DFT results

crystal, space group, system, functional, remark, surface energy per unit area [J/m2]
Ti₂Os, "I4/mmm, No. 139", (110) slab, r2SCAN, -, 2.25
Ge₁₁MoTe₈Se₄, "P3m1, No. 156", (01-11) slab, r2SCAN+rVV10, -, 0.29
TaTe2I2, C2/m, (010) surface, r2SCAN+rVV10, -, 0.18
HfTa₃C₄, "Pm-3m, No. 221", (100) slab, r2SCAN, -, 1.71
CuBe₂, "Fd-3m, No. 227", (331) slab, r2SCAN, -, 2.56
HgBe3Te4, Pmn21, (210) surface, r2SCAN+rVV10, -, 0.41
NaLi₆Pb₈Cl₂₄, "C2, No. 5", (20-1) slab, r2SCAN, may be polar, 0.14
CsKAl2Si2, P4mm, (001) surface, r2SCAN, -, 0.05
Ba₄Ag₃Si₂₀, "P-43n, No. 218", (210) slab, r2SCAN, -, 0.93
Ta₃HgC₂S₂, "R-3m, No. 166", (0001) slab, r2SCAN, -, 0.13
LaCo₂Al₃, "Cmcm, No. 63", (120) slab, r2SCAN, -, 1.64
Pb₁₅NiS₃₂, "C2, No. 5", "(100) slab, no spin", r2SCAN, -, 0.33
Sr₃₂Ge₇RuN₃₂, "C2, No. 5", (13-1) slab, r2SCAN, -, 0.78
TlCu₄Au₃O₁₂, "Im-3, No. 204", (111) slab, r2SCAN, may be polar, 1.37
BaMnO₂, "P3₁21, No. 152", (02-21) slab, r2SCAN, -, 0.92
Y2BiO2, Amm2, (100) surface, r2SCAN, perhaps lowered by a distortion, 0.74
Ga2SnGeTe2, R3m, (0001) surface, r2SCAN+rVV10, -, 0.12
VPt₈, "I4/mmm, No. 139", (411) slab, r2SCAN, -, 1.96
Mn₁₅Si₁₇O₄₈, "P1, No. 1", (110) slab, r2SCAN+U, -, 0.82
TaZnGaAl, "Pmmm, No. 47", (111) slab, r2SCAN, -, 0.92
CuP₁₅, "P2₁/c, No. 14", (010) slab, r2SCAN, -, 0.12
SrPt₂As₂, "I4/mmm, No. 139", (105) slab, r2SCAN, perhaps lowered by a distortion, 0.44
AcRh₂Si₂, "I4/mmm, No. 139", (105) slab, r2SCAN, -, 1.30
Dy₁₀TiSi₉O₃₄, "Cm, No. 8", (010) slab, r2SCAN, -, 1.44